Computed values

According to harmonic transition-state theory on optB88-vdW//rev-vdW-DF2, the elementary reaction chain-C6* → CCCC* + C2* on RhAl(110) (Al/Rh termination) (chain-C6: a chain of bare carbon atoms) (remark: the same calculation in rev-vdW-DF2 missed its lab check on barriers) has a log10 of the forward rate constant in s⁻¹ at 200 °C of -7.2, a log10 of the forward rate constant in s⁻¹ at 300 °C of -3.8, a log10 of the forward rate constant in s⁻¹ at 400 °C of -1.4 and a lg(k_rev/s⁻¹) at 300 °C, site-normalised, unit coverages of 0.7.